r2SCAN+rVV10//rev-vdW-DF2 run on dissociation of adsorbed CH3NC(CH3)O into adsorbed CH3C(O)NCH2 and H on Ir(111) (remark: the same calculation in rev-vdW-DF2 missed its lab check) finished: Ea from the adsorbed reactant = 0.80 eV
HSE06-D3(BJ)//r2SCAN+rVV10 run on (2×1) Si(100) with one fluorine atom chemisorbed on each atom of the surface dimers, etch step (*Si)SnF3 + F2(g) → *SiF + SnF4(g) (F2 breaking the last Sn-Si back bond; once the site has reacted with 2 F2; Sn in place of the reacting Si atom), A_cell = 1.18 nm² (remark: its k-points omit Γ, so the gap may be too wide; may include the relief of strain in an etched pit) finished: calculated HOMO–LUMO gap of the thin slab after the step (including surface states, any gaseous product removed) = 2.03 eV, E_HOMO − E_vac of the slab (after the step, any gaseous product desorbed) = -7.21 eV, vacuum-aligned lowest unoccupied level of the product slab, free of gaseous products = -5.18 eV
HSE06 ΔSCF run on SiO2-covered Si(001) strained by 1.5% in biaxial compression, O atom (bonded to 2 Si at 1.61 to 1.68 Å with an angle of 131°; 3.1 Å from the defect's centre; 1.5 Å into the amorphous SiO2 from the interface) at a Si dangling bond (backed by three Si, a centre of the Pb family) (charge -1; 0.7 Å into the Si from the interface) in a stack (remark: atoms' shifts narrowly missed their lab check; one small model of the interface) finished: O 1s core-level shift relative to the same atom in the defect-free structure = -0.69 eV
r2SCAN-D4/SMD//B3LYP-D4 run on aqueous cleavage of the Si-O bond of Si(OH)-O at a corner of the prism Si6O9, on the edge between its two triangles, whose other corners bear H (a cluster model of SiO2) by F⁻, extra explicit waters: 3, etchant: 1 M, mechanism: associative (remark: this method missed its lab check) finished: ΔG‡ at 25 °C (maximum rise in G from the reactants or any prior minimum) = 51.1 kJ/mol, log10 k (Eyring, per bond, k in s⁻¹, 25 °C, 1 M etchant) = 3.8
one-shot HSE06 on r2SCAN+rVV10 orbitals and geometries run on polar o-phase (Pca21) Hf0.5Zr0.5O2 (011) film with 8 layers of metal ions and vacuum on both sides, c-axis polarization, alternating hafnium and zirconium planes, H2O uptake of 5 per 37 Å² per side (remark: not checked against measurements; some molecules are loosely bound and turn easily; sensitive to the arrangement of H; the k-mesh can miss a band edge) finished: ionization potential E_vac − E_VBM at the positively polarized surface = 5.09 eV, ionisation potential at the negatively polarised face = 7.85 eV, P+ surface electron affinity = 0.69 eV, electron affinity (EA) on the face with negative polarisation charge = 3.45 eV, calculated energy gap (counting any surface states) = 4.40 eV
transition-state theory on r2SCAN+rVV10 run on non-crystalline SiO2 with 4.1 surface OH groups per square nanometer, reaction O-H* + Si(nBu)(OH)3 → O-Si(nBu)(OH)2* + H2O (Si(nBu)(OH)3 = butyltrihydroxysilane), in-plane cell area 1.45 nm², pressure of the gas 10 Pa (remark: this method missed its lab check on sticking probabilities; one patch of a glass that a learned potential made; the slab has a lower form; with estimated vibrations) finished: lg(A/s⁻¹) for the forward reaction of the adsorbed reactant, T = 250 °C = 12.2, decadic logarithm of the rate coefficient in s⁻¹ for reaction out of the adsorbed state at 250 °C = 1.2
DFT-r2SCAN run on amorphous InGaZnO4 (cooled at 270 K/ps), O atom (bonded to 3 Ga; 2.78 Å from the defect) at an O vacancy holding one H (charge +1; as H on metal; the missing O was bonded to 1 In, 1 Ga and 2 Zn; nearest metals Ga at 1.9 Å, In at 2.2 Å, Zn at 2.3 Å, Zn at 2.5 Å and Zn at 3.6 Å) (remark: such values missed their lab check; a learned potential made the glass; includes a lasting rearrangement of the glass) finished: C_Q(¹⁷O) = 5.05 MHz, quadrupole asymmetry parameter η = 0.29
HISS run on a regular Al-O bond near the interface of amorphous Al2O3 on β-Ga2O3(-201), 1.7 Å into the amorphous Al2O3 from interface 1, total charge 0, reaction: among the atoms of Al-O + H2, a step that breaks Al-O and forms Al-H (remark: one path at one site in one model; a more direct path may be much lower; an end point may not be fully relaxed; not checked against measurements) finished: reverse reaction barrier = 0.52 eV